Computed values

Formula, Symmetry, System, Theory, Remark, Result
diamond cubic silicon, "Fd-3m, no. 227", "single vacancy adjacent to substitutional Ge (VSi–GeSi), charge -1, spin 3/2, about C3v symmetry, nucleus: Si with 4 Si at 2.36 to 2.37 Å, 2.37 Å from the atom with the most spin, mean of 3 alike", HSE, the ground state is unsure, atomic spin population (Voronoi partitioning) 0.045 electrons; N_s↑ − N_s↓ in the atom's PAW sphere 0.002 electrons; spin-up minus spin-down p occupation in the atom's PAW sphere 0.010 electrons; d-orbital spin population in the atom's PAW sphere 0.004 electrons
Sm-for-Hf substitution at the (010)-plane 180° ferroelectric domain wall in o-phase (Pca2_1) Hf0.5Zr0.5O2, -, "cations ordered in alternating (001) layers, Pbca-type wall reversing the tetragonal pattern but keeping polar-layer registry, q = -1 defect on the (0, 0, 0) site of the paraelectric parent cell, one per 53 Å² of wall", r²SCAN+rVV10, "not checked against measurements; uncorrected for its images' field, which can attract the wall", "binding energy of the defect to the domain wall, positive for attraction 0.057 eV; magnitude of ΔE between the domains on either side of the wall 0.000 eV"
a free-standing (010) film of 4 cation layers cut from polar orthorhombic (Pca21) ZrO2, -, "polar axis c, with 2 H2O taken up on each face per 27 Å² cell", r²SCAN on r²SCAN+rVV10 geometries, not checked against measurements, bulk energy of the parent phase with respect to monoclinic P21/c bulk 50.0 meV per cation
gas-phase electron-impact dissociative ionization SnF4(NH3) + e⁻ → F⁺ + SnF3(NH3) + 2e⁻, -, -, r²SCAN-D4//ωB97X-D3(BJ), not checked against measurements, thermodynamic threshold (T = 0 K) 22.26 eV
F⁻-induced Si–O scission of Si(NHSiH3)(OSiH3)(OH)-OSiH3 (SiON cluster model) in water, -, "3 extra explicit H2O, [etchant] = 1 M, associative pathway", ωB97M-V/SMD//B3LYP-D4, this method missed its lab check, "Gibbs free energy of the reactant complex relative to the separated reactants at 25 °C 25.1 kJ mol⁻¹; ΔG‡(TS1) vs. separated reactants (Si–F formation, 25 °C) 34.2 kJ mol⁻¹; G(adduct intermediate) − G(separated reactants) at 25 °C 22.7 kJ mol⁻¹; Gibbs energy of the Si–O cleavage transition state (TS2) at 25 °C measured from the reactants at infinite separation 66.7 kJ mol⁻¹; G(product complex) − G(separated reactants) at 25 °C 33.5 kJ mol⁻¹"
"initially adsorbate-free β-Si3N4(0001) surface in a rearranged configuration, with N atoms replaced at an areal density of 1.3 nm⁻², each by 3 Cl", -, surface unit cell of 1.50 nm², r²SCAN+rVV10, "a rebuilt layer, which a real surface needn't reach", back-bond scission count per cell 5
gas-phase reaction AuCl(thf) → AuCl + THF, -, thf: tetrahydrofuran, PBE0-D3(BJ), -, "R(Au-O_LG) in the reactant, LG = leaving group 2.099 Å; overall Wiberg-Mayer bond order between the leaving ligand and the rest of the complex 0.25; k_rel (relaxed force constant) of the bond undergoing dissociation 152 N/m; q_Bader(LG), reactant (LG = leaving group) 0.14 e; electronic dissociation energy to unrelaxed fragments 141 kJ mol⁻¹"
imidazole adsorbed on α-cristobalite SiO2(101) with 4.9 single silanols per nm², -, "adsorbed without dissociation, 0.61/nm²", r²SCAN+rVV10, -, E_def(surface) 0.32 eV; molecular deformation energy on adsorption 0.03 eV; interaction energy of the deformed adsorbate and surface -1.43 eV; nonlocal dispersion component of E_ads -0.24 eV
"hcp Ru(10-10) with a flat, clean surface", -, "cut with its top layer 0.78 Å above the next, primitive surface cell", PBEsol + Boltzmann transport, the same calculation in r2SCAN missed its lab check, "degree of diffuse electron scattering, 1 - p (0 when purely specular) 0.436; surface-scattering contribution to the resistivity–thickness product per surface, thick-film limit, averaged over current directions 2.95 μΩ cm nm; (ρ_film − ρ_0)·t/2 for a thick film with two identical surfaces, j ∥ [1-210] 3.21 μΩ cm nm; (ρ_film − ρ_0)·t/2 for a thick film with two identical surfaces, j ∥ [0001] 2.70 μΩ cm nm; unrelaxed 1 − p, with p the Fuchs specularity parameter (0 for specular reflection) 0.373; surface-scattering contribution to the resistivity–thickness product per surface, thick-film limit, for fully diffuse scattering (p = 0) 6.78 μΩ cm nm"
"rearranged, fluorinated (10-10) surface of wurtzite ZnO with fluorine on it, after adsorbing 3.0 molecules of HF per square nanometer", -, surface unit cell of 1.34 nm², r²SCAN+rVV10, "a rebuilt layer, which a real surface needn't reach", "Q_Bader (mean, before modification) of surface O that ends up bonded to 1 added H -1.26 e; mean atoms-in-molecules (AIM) Bader charge after the modification for surface O having 1 added H in its coordination shell -1.25 e; average backbond length to Zn before the modification for surface O bound to 1 of the added H (intact backbonds only) 1.913 Å; mean O–Zn back-bond length after modification, intact back bonds of surface O bonded to 1 added H 2.018 Å"
reaction Hf(N(CH3)2)2(NH2)* + H* → Hf(N(CH3)2)(NH2)* + HN(CH3)2* on Hf/N-terminated HfN(100), -, -, r²SCAN+rVV10//rev-vdW-DF2, "the same calculation in rev-vdW-DF2 missed its lab check; the program warned about an electronic state; a lower minimum lies just before the saddle; only an estimate, as no saddle converged", reaction barrier referenced to the separately adsorbed reactants 1.90 eV
amorphous indium zinc oxide with an atomic In:Zn ratio of 1:3, -, "O atom (neighbours Zn at 1.95 Å (which has 4 O), Zn at 2.12 Å (4 O), In at 2.13 Å (5 O), In at 2.15 Å (5 O)), defect-free, melt-quenched sample 3, broadened by 1 eV, energy scale aligned to the experimental peak of ZnO", r²SCAN with half a core hole, such values missed their lab check; a learned potential made the glass, O K-edge XANES onset energy at σ = 0.25 Mb 531.49 eV; O K-edge XAS centroid (528–548 eV) 538.72 eV; position of the 1st of 3 absorption peaks at the O K edge 535.2 eV; O K-edge NEXAFS peak energy (2nd peak out of 3) 537.1 eV; O K-edge XANES peak position (peak 3 of 3) 544.4 eV